1. outward diffusion of C at the Al/Ni-terminated NiAl(110) surface, 1.4 C atoms/nm², from its most stable site 2.15 to 4.3 Å deep to that up to 2.15 Å deep: r2SCAN+rVV10 + harmonic transition-state theory on rescaled rev-vdW-DF2 geometries and vibrations (remark: not checked against measurements; a whole plane shifted sideways, so it may depend on the slab's size) log₁₀(k/s⁻¹) at 200 °C 12.2, log₁₀(k/s⁻¹) at 300 °C 12.3, log₁₀(k/s⁻¹) at 400 °C 12.5
2. bare Mo(110) surface, bis(ethylcyclopentadienyl)ruthenium adsorbed on a full inhibitor layer of bis(dimethylamino)dimethylsilane (bound by SiMe2(NMe2)2 → SiC6H17N2* + ½ H2; 2.0 per nm²), less one molecule per cell,, A = 1.54 nm², P = 10 Pa: transition-state theory on r2SCAN+rVV10 (remark: not checked against measurements; with estimated vibrations) log10 of the equilibrium fractional coverage by the intact molecule at 250 °C, ignoring reactions 0.0
3. the reaction Ta(HBr)N* → TaN* + HBr* on N-terminated ε-TaN(10-11): RPBE//rev-vdW-DF2 (remark: further bonds break past the saddle) forward barrier E_a,fwd, referenced to the adsorbed reactant 0.99 eV
4. acetylacetone (enol) adsorbed on hydroxylated bixbyite In2O3(111), with 3.4 bridging OH per nm², coverage 0.56 per nm², reacted: split into C5H7O2 (on In) and H (on O), 1 O-H bond opened: rev-vdW-DF2//r2SCAN+rVV10 (remark: not checked against measurements; other products may be lower) adsorption energy of the reacted state relative to the gas-phase molecule (negative if exothermic) -1.33 eV
5. CH3 on Si-terminated t-WSi2(112), slab cell with a surface area of 1.24 nm²: RPBE//rev-vdW-DF2 (remark: not checked against measurements; the surface itself rearranges; at best metastable in rev-vdW-DF2; a forced packing, past saturation) average chemisorption or physisorption energy per adsorbate at 12.9 per nm², negative if bound -0.76 eV, average chemisorption or physisorption energy per adsorbate at 13.7 per nm², negative if bound -0.54 eV
6. amorphous-phase InGaZnO4, O atom (bonded to 1 In, 1 Ga and 2 Zn at 1.90 to 2.23 Å), non-defective cell, melt-quench realization 3: r2SCAN with semicore states (remark: such values missed their lab check; a learned potential made the glass; the sign means little, as η is near 1) nuclear quadrupole coupling constant C_Q of ¹⁷O 1.92 MHz
7. gaseous MnI(CO)2⁻, quartet, anion of: dicarbonyliodomanganese: ωB97M-V//ωB97X-D3(BJ) (remark: the doublet is spin-contaminated, so the true gap may differ much; spin-contaminated) ΔE_elec (doublet − quartet) 0.43 eV
8. Al(acac)I adsorbed on Al/Ir-terminated IrAl(110), acac: acetylacetonate: r2SCAN+rVV10//rev-vdW-DF2 (remark: the same calculation in rev-vdW-DF2 missed its lab check) ΔE_f (vs. Al(s), CH4(g), H2O(g), HI(g), H2(g)) 0.29 eV
9. NiSi(010) (clean surface, Pnma indexing, b = shortest axis), F atom (bonded to Si of the surface) of reacted SiF2 (split into FSi (on Ni and Si) and F (on Si)), coverage 0.89 × 10¹⁴ cm⁻²: r2SCAN+rVV10 (remark: the thin slab distorts; the surface is metastable, as it has a lower form; other products may be lower) interatomic distance of the F-Si bond (adsorbate to substrate) 1.61 Å, height along the surface normal, measured from the adsorbate-free slab's topmost heavy atom 1.6 Å
10. TaF5⁻ + AsH3 dissociation channel of gas-phase TaF5(AsH3)⁻: ωB97M-V//ωB97X-D3(BJ) (remark: not checked against measurements) dissociation energy D_0 0.15 eV
11. gaseous Cr(OH), name: hydroxochromium: ωB97M-V without VV10//ωB97X-D3(BJ) (remark: not checked against measurements) static isotropic electronic polarizability α_iso 8.81 Å3
12. MoP (space group P-6m2, no. 187), Co diffusing interstitially: r²SCAN cobalt Bader net charge in the minimum-energy state -0.47 e, Co magnetic moment in the lowest-energy configuration 0.0 μB, defect-induced volume change upon relaxation, lowest-energy state 11.7 Å3, minimum Co-P distance in the ground state 2.02 Å, minimum Co-Mo distance in the ground state 2.54 Å
13. tetragonal (P4mm) PbTiO3(001) sandwiched between short-circuited Pt(001) electrodes, 17 cation planes thick, ending in PbO, fcc Pt strained to fit the film, single domain, with Ba in place of all the outermost cations at its top interface, polarized toward the top interface, at the interface that the polarization points away from: r2SCAN+rVV10 (remark: not checked against measurements) areal density of O(film)–Pt(electrode) contacts 6.6 per nm², shortest O(film)–Pt(electrode) distance 2.02 Å, mean separation of film O and electrode Pt atoms in contact across the interface 2.02 Å, areal density of Pb(film)–Pt(electrode) contacts 6.6 per nm², shortest Pb(film)–Pt(electrode) distance 2.72 Å, mean separation of film Pb and electrode Pt atoms in contact across the interface 2.72 Å
14. Nb5Si3B (space group P6_3/mcm, no. 193), r2SCAN-relaxed structure: r2SCAN + SOC Fermi velocity averaged over the Fermi surface 4.01 ×10⁵ m/s
15. LaF3(0001), reaction La(OCH3)* + 2 F* → La vacancy + LaF2(OCH3)(g) at a top La atom (originally bonded to 9 F), 1.33 nm² cell: ωB97M-V//r2SCAN+rVV10 (remark: not checked against measurements) energy required for desorption of the etch product 6.62 eV
16. the third transition state in the aqueous cleavage of the Ge-H bond of GeF3-H by HF2⁻, 3 further explicit waters, etchant at 1 mol/L, associative path; at this point: Ge-H breaks and H transfer: ωB97M-V/SMD//B3LYP-D4 Wiberg bond index of the Ge–H bond to the leaving group 0.24, partial charge on the central Ge from IAO population analysis 1.85 e, leaving H atom charge (IAO) -0.12 e
17. a-Si3N4 with an areal density of 4.3 per nm² for NH2 and 4.3 per nm² for NH, reaction N-H* + Hf(OtBu)4 → N-Hf(OtBu)3* + tBuOH (Hf(OtBu)4 = tetrakis(tert-butoxo)hafnium) at a full inhibitor layer of acetic acid (bound by AcOH + NH2* → C2H3O2* + NH3; 4.3 per nm²), less one molecule per cell,, in-plane cell area 1.16 nm²: HSE06-D3(BJ)//r2SCAN+rVV10 (remark: not checked against measurements; crowded by its periodic images; its edge-sharing tetrahedra may be unusually reactive; one patch of a glass that a learned potential made; the slab has a lower form) activation energy from the adsorbed state 2.33 eV
18. SiMe3(OH) adsorbed on bare Si(100), with buckled dimers (p(2×2)), coverage 0.85 per nm², reacted: split into SiC3H9 (on Si) and OH (on Si), 1 Si-O bond opened: rev-vdW-DF2//r2SCAN+rVV10 (remark: the same calculation in r2SCAN+rVV10 missed its lab check; other products may be lower) adsorption energy of the reacted state relative to the gas-phase molecule (negative if exothermic) -2.09 eV
19. hydroxylated (0001) surface of α-Al2O3 with a bridging OH density of 15.3 nm⁻², F atom (in C5HF6O2, which has no bond to the surface; bonded to C; one of 6 alike) of reacted hexafluoroacetylacetone (enol) (split into C5HF6O2 (with no bond to the surface) and H (on O)), coverage 0.73 × 10¹⁴ cm⁻²: r2SCAN ΔSCF on r2SCAN+rVV10 geometries (remark: not checked against measurements; other products may be lower) F 1s core-level shift vs. C-bonded F lying 1.35 Å from its non-hydrogen neighbour in gaseous Hhfac -1.91 eV, initial-state part of the F 1s shift (relative to F bonded to C in gaseous Hhfac, 1.35 Å from its heavy neighbour) -1.26 eV, final-state (screening) part of the F 1s shift (relative to F bonded to C in gaseous Hhfac, 1.35 Å from its heavy neighbour) -0.65 eV
20. gas-phase dissociation AlMe(AsH3)⁺ → Al(AsH3) + CH3⁺: ωB97M-V//ωB97X-D3(BJ) (remark: not checked against measurements) dissociation energy D_0 5.92 eV
21. CH3NH* → CH2NH* + H* on the Al-terminated θ-CuAl2(001) surface: optB88-vdW//rev-vdW-DF2 (remark: the same calculation in rev-vdW-DF2 missed its lab check; the barrier may be too low, as DFT didn't follow the whole path) forward barrier E_a,fwd, referenced to the adsorbed reactant 1.36 eV
22. CCHCHCHCCH2CH2CHO + O → CCHCHCHCCH2CH2CO + OH reaction with all species adsorbed on Rh(111): rev-vdW-DF2 (remark: not checked against measurements) ΔE_r (each adsorbed species calculated separately) -0.37 eV
23. gas-phase reaction BiH2Cl → BiH + HCl: ωB97M-V (remark: not checked against measurements; the products need a change of spin) enthalpy of activation, ΔH‡, at T = 298 K for one step 143.3 kJ/mol, Gibbs free energy of activation at 298 K and 1 bar (one step) 141 kJ/mol, Gibbs free energy of activation at 500 K and 1 bar (one step) 140 kJ/mol, Gibbs free energy of activation at 700 K and 1 bar (one step) 139 kJ/mol, ΔS‡ (298 K, 1 bar), one step 8 J/(mol K)
24. solution-phase SiCl(OH)2-Cl (in H2O), pre-attack state, target bond denoted by the dash: B3LYP-D4/C-PCM r(Si–Cl_leaving) 2.059 Å
25. perovskite-type SrTiO3 with 2 Er on the Ti sublattice and 1 vacancy on the O sublattice per 4 formula units, lowest-energy configuration found, zero stress, space group Pm, pseudocubic axes with a ≤ b ≤ c: PBEsol on r2SCAN+rVV10 geometries (remark: not checked against measurements) average Born effective charge of Er along the a axis 4.50 e, mean Born effective charge Z*_bb of Er 4.44 e, mean Er Born charge Z* parallel to the c axis 4.15 e, average Born effective charge of O along the a axis -2.62 e, mean Born effective charge Z*_bb of O -2.72 e, mean O Born charge Z* parallel to the c axis -2.32 e
26. Mo(110)/monoclinic HfO2(010)/Mo(110) heterostructure with 5.6 added O atoms per nm² and Nb replacing one Hf atom, distance to the outermost electrode plane 3.2 Å, interface 1, in HfO2 (monoclinic), coordination 7 O, sheet density 9.4×10¹³ cm⁻²: HSE (remark: one site in one model) electrons donated by the defect to the electrode (Bader) 0.33, QTAIM atomic charge of Nb 2.88 e
27. reaction Si2H6* → 2 SiH3* on Si-terminated tetragonal MoSi2(112) precovered with 7.3 O per nm², slab cell with a surface area of 1.24 nm²: optB88-vdW//rev-vdW-DF2 (remark: the same calculation in rev-vdW-DF2 missed its lab check on clean surfaces' barriers; the layer has a lower arrangement that the search missed; the surface itself rearranges; counts from the reactant's rearranged layer; may include a further rebuilding of the surface; any barrier to entering the layer is left out; DFT didn't follow the whole path) apparent activation barrier, referenced to the gas-phase reactant -0.05 eV
28. RP Sr3Ti2O7, (001) film clamped to the lattice of SrRuO3, space group I4/mmm, the ideal Ruddlesden-Popper cell's axes a ≤ b, single domain at 0 K and fixed strain: r2SCAN+rVV10 with PBEsol's Born charges and ε∞ (remark: this method missed its lab check) cross-plane relative permittivity ε_r from the D–E chord between ±1 MV/cm 26.8, through-thickness polarization induced by a 1 MV/cm field 2.29 μC/cm², electrostatic energy density stored at 1 MV/cm along the film normal 1.14 J/cm³
29. [Fe(H2O)6]³⁺(aq) + C3H5O3⁻(aq) ⇌ [Fe(C3H5O3)(H2O)4]²⁺(aq) + 2 H2O, ligand, in any protonation state: L-lactate: LC-ωPBE-D3(BJ)/SMD//B3LYP-D4 with no outer waters (remark: the same calculation in ωB97M-V/SMD missed its lab check; the method's mean absolute error on like measurements is 8.8 log units) log10 K_assoc at T = 25 °C 16.1
30. gaseous RhOI2⁺, triplet, rearranged, cation of: diiodooxorhodium: ωB97X-D3(BJ) lowest Hirshfeld atomic spin density among the I atoms -0.01, maximum Hirshfeld net spin (α − β) at any one iodine centre 0.03
31. SiF2I surface species on a NbSi2(10-12) slab with silicon termination: rev-vdW-DF2 (remark: this method missed its lab check; some starts fell apart, so it may be short-lived) reaction energy of formation from gaseous HF, SiH4, HI and H2 -4.23 eV
32. clean Si(001)-2×1, with its top layer of Ge, reaction Pb (adatom) + Ge (top layer) → Pb (top layer) + Ge (adatom) (incorporation of an adatom), A_cell = 2.36 nm²: r2SCAN+rVV10 (remark: its k-points omit Γ, so the gap may be too wide) highest occupied level of the slab (with Pb as an adatom, relative to vacuum) -4.98 eV, lowest unoccupied level of the slab (with Pb as an adatom, relative to vacuum) -4.31 eV, highest occupied level of the slab (with Pb in the top layer, and the Ge atom that it displaced as an adatom nearby, relative to vacuum) -5.07 eV, lowest unoccupied level of the slab (with Pb in the top layer, and the Ge atom that it displaced as an adatom nearby, relative to vacuum) -4.37 eV